DFT-PBE gives RhCo<sub>4</sub>Ni [P3m1] (at 6 GPa) a net moment of 1.28 μB/atom.

DFT-PBE predicts that TiCo<sub>2</sub>Pd [P4mm] has a net moment of 0.86 μB/atom.